Simulation summary

formula  symmetry  theory  remark  energy of mixing from Hg3BiI3 and Zn3BiI3 in the Pm structure [meV/atom]
Zn₂HgBiI₃  Pm  r²SCAN  doubtful: the cell and its end members may not have kept one structure  -4.924